DFT results

When C_S substitutional impurity in free-standing monolayer GeS with a puckered honeycomb lattice is calculated with hybrid DFT (HSE06) (remark: a charge is only barely stable), the most stable charge with Fermi level in mid gap is 0.00 e, the highest stable charge is 1 e and the lowest stable charge is -1 e.
We ran PBE0-D3(BJ)//ωB97X-D3(BJ) on GaH⁻ formation by electron attachment to gas-phase GaHBr with loss of a neutral bromine atom (remark: not checked against measurements) and found that its thermochemical threshold energy at 0 K is 2.28 eV.
When a Ga atom (bonded to 4 O at 1.83 to 1.86 Å) in low-density amorphous structure of InGaZnO$_4$ at 5.24 grams per cubic centimetre (quenched sample no. 3, free of defects) is calculated with LAK on r2SCAN geometries (remark: such values missed their lab check; a learned potential made the glass), the quadrupole coupling C_Q of ⁷¹Ga is 10.3 MHz.
We ran DFT-PBEsol on Ge$_3$LaRu (#107) (structure optimized with r2SCAN) and found that its product ρλ of resistivity and mean free path (constant mean free path, along a) is 23.7 ×10⁻¹⁶ Ω m², its product ρλ of resistivity and mean free path (constant mean free path, along c) is 12.8 ×10⁻¹⁶ Ω m² and its product ρλ of resistivity and mean free path (constant mean free path, from the conductivity's mean over directions) is 18.5 ×10⁻¹⁶ Ω m².
When the gas-phase abstraction pathway from AlH(CH$_3$)$_2$ + OH to Al(CH$_3$)$_2$ + H$_2$O is calculated with CCSD(T)//ωB97X-D3(BJ), the reaction enthalpy at 298 K is -136.9 kJ/mol.
When As on O's site in monoclinic HfO2 (P21/c) (charge 0, spin 1/2, on the O site with 3 Hf at a mean 2.08 Å, about C1 symmetry, nucleus: Hf with 6 O at 2.02 to 2.24 Å and 1 As at 2.79 Å, 2.79 Å from the atom with the most spin) is calculated with PBEsol on HSE06 geometries (remark: this charge is never the stable one; the isotropic part lacks core polarization), the isotropic ¹⁷⁷Hf hyperfine coupling a is 22.8 MHz and the axial ¹⁷⁷Hf hyperfine coupling b (A∥ = a + 2b) is 2.73 MHz.
We ran r2SCAN+rVV10 on the etch step (*O)3Si(NH2) + HCl(g) → (*O)3SiCl + NH3(g) (HCl replacing NH2) on α-cristobalite SiO2(101) with 4.9 single silanols per nm² (1.63 nm² cell) (remark: not checked against measurements) and found that its reaction energy (from the separated reactants to the separated products) is -0.19 eV, its reaction energy (from the separated reactants to the adsorbed products, before desorption) is -0.43 eV and its desorption energy of the gaseous product is 0.23 eV.
We ran ωB97X-D3(BJ) on the gas-phase abstraction pathway from SiH$_2$Cl$_2$ + CH$_3$ to SiHCl$_2$ + CH$_4$ and found that its activation entropy at 298 K and 1 bar (from separated reactants, doublet path) is -115.6 J/(mol K) and its zero-point contribution to the activation enthalpy (from separated reactants, doublet path) is 0.5 kJ/mol.
When C2H4 adsorbed on Si-terminated MnP-type RhSi(011) (axes b < a < c) is calculated with detailed balance with unit sticking on r2SCAN+rVV10//rev-vdW-DF2 (remark: the same calculation in rev-vdW-DF2 missed its lab check on binding energies), the log10 of the desorption rate constant in s⁻¹ (200 °C) is 5.0, the log10 of the desorption rate constant in s⁻¹ (300 °C) is 7.1 and the log10 of the desorption rate constant in s⁻¹ (400 °C) is 8.5.
When a substrate-free ZrO$_2$ film 6 cation layers thick, cut parallel to the (001) plane of the monoclinic P21/c crystal (HCl adsorbed on both faces, 2 per 27 Å² on each) is calculated with r2SCAN+rVV10 (remark: not checked against measurements; sensitive to the arrangement of H), the magnitude of the difference between its faces' vacuum levels is 0.01 eV and the change in ionisation energy from the bare film (from the bulk band edge, mean of both faces) is 1.37 eV.
When a single Al adatom on Ag(111) is calculated with transition-state theory on r2SCAN+rVV10 (remark: this method missed its lab check on barriers; only a scale, as the barrier is under 3 kT), the rate per path of hopping in the easiest direction (25 °C) is 2e+11 s⁻¹, the rate per path of hopping in the easiest direction (100 °C) is 3.4e+11 s⁻¹, the rate per path of hopping in the easiest direction (250 °C) is 6e+11 s⁻¹ and the rate per path of hopping in the easiest direction (400 °C) is 8.3e+11 s⁻¹.
When a defect pair of C incorporated on the O sublattice and N incorporated on the O sublattice ($\mathrm{C_{O}}$–$\mathrm{N_{O}}$) in corundum (Al$_2$O$_3$) (charge +2, spin 1/2, about C1 symmetry, nucleus: Al with 5 O at 1.86 to 2.00 Å and 1 N at 1.96 Å, 2.86 Å from the atom with the most spin) is calculated with DD-PBE0 on HSE06 geometries, the net spin on the atom (in its Voronoi cell) is 0.011 electrons.
When a surface Al atom (bonded to 6 Ni and 4 Al, and to Cl of the adsorbate; 0.1 Å above the adsorbate-free surface's top heavy atom; one of 2 alike) beside reacted SiCl4 (split into Cl3Si (on Al and Ni) and Cl (on Al and Ni)) on clean NiAl(110) surface (adsorbed at an areal density of 1.08/nm²) is calculated with r2SCAN on r2SCAN+rVV10 geometries (remark: other products may be lower), the Bader charge of Al (ground state) is 1.70 e and the Bader charge of Al (with the core hole, counting its charge) is 0.19 e.
We ran r2SCAN+rVV10 with HSE06 band edges on Hf incorporated on the Mo sublattice ($\mathrm{Hf_{Mo}}$) in molybdenite (MoS$_2$) (#194) (best-case growth conditions for incorporation, μ_Hf = -2.44 eV and μ_Mo = 0 eV with the elemental standard states as zero) (remark: the defect may not keep this charge in a larger cell; not checked against measurements) and found that its formation energy with Fermi level at valence band top (charge +1) is 2.39 eV.
When an extra Cu atom in amorphous Hf2Si2O5N2 (charge -1, Fermi level at mid-gap, mean over cells' lowest sites) is calculated with PBEsol on r2SCAN geometries (remark: not checked against measurements; a learned potential made the glass), the solution energy (against bulk Cu) is 2.26 eV and the solution energy (against a free Cu atom) is -1.81 eV.
We ran TASK on r2SCAN+rVV10 geometries on 2H-phase WSe$_2$ (P63/mmc) with 3.12% V-for-W substitution (dopant concentration 5.0×10²⁰ cm⁻³) (neutral dopants periodically arranged in the layered bulk, cell fixed to the undoped r2SCAN+rVV10 one, spin-orbit interaction omitted) (remark: not checked against measurements) and found that its number of free holes per dopant is 1.